Simulation summary

crystal & symmetry & functional & calculated VBM–CBM gap [eV] \\
\hline
Zn3SSe2 & P3m1 & optB88-vdW & 1.1 \\